DFT (r2SCAN) gives orthorhombic YAlO3 a hole Fröhlich coupling constant of 3.8 and a Fröhlich coupling constant αe of 3.8.

DFT (r2SCAN) gives BaYCuTe3 (Cmcm) a hole Fröhlich coupling constant of 1.1 and a Fröhlich coupling constant αe of 1.2.